Simulation summary

Q: What does HSE give for Ga-site Er (ErGa) in hexagonal gallium nitride (neutral) (remark: from a small supercell, whose images affect the defect strongly)?
A: The radial distance R of the 3 nearest N atoms from Er is 2.14 Å, the k_stretch(Er–N) for the 3 nearest N atoms is 12.4 eV/Å², the Er–N distance (4th nearest N atom) is 2.17 Å and the bond-stretching force constant k between Er and its 4th closest N atom is 10.5 eV/Å².